First-principles data

PdAuTeO6 (C2/c)
functional: r²SCAN
distance between the nearest tellurium and oxygen atoms: 1.91 angstrom
distance between the nearest palladium and oxygen atoms: 1.98 angstrom
distance between the nearest gold and oxygen atoms: 2.14 angstrom